Calculated properties

formula	symmetry	theory	result
Ba₄B₁₁O₂₀F	Cmc2₁	r2SCAN	effective mass of holes in the c direction 11 m₀
BaSrLaNbO₆	P222	r2SCAN	hole effective mass along a 5.5 m₀; effective mass of holes in the c direction 5.8 m₀; hole effective mass along the b axis 6.9 m₀
NaCa₂NpO₆	R3	r2SCAN	ab-plane hole mass 9.1 m₀; effective mass of holes in the c direction 7.7 m₀
Ag₂CdSiSe₂S₂	C2	r2SCAN	hole effective mass along the b axis 0.71 m₀; effective mass of holes in the c direction 0.75 m₀; mh* normal to the bc plane 10 m₀
Rb₂PbSn₂Se₄	C2/m	r2SCAN+rVV10	hole effective mass along the b axis 0.20 m₀; effective hole mass along a direction 7° from the a axis 1.2 m₀; hole eff. mass (7° from ab-plane normal) 8.3 m₀
MgInCl₃	Pnma	r2SCAN+rVV10	hole effective mass along a 0.68 m₀; hole effective mass along the b axis 1.4 m₀; effective mass of holes in the c direction 7.4 m₀
LaCr(PO₄)₂	P3̄	r2SCAN+U	ab-plane hole mass 6.8 m₀; effective mass of holes in the c direction 2.8 m₀
Na₂CoS₂	Ibam	r2SCAN	effective mass of holes in the c direction 1.1 m₀; hole effective mass along a 2.3 m₀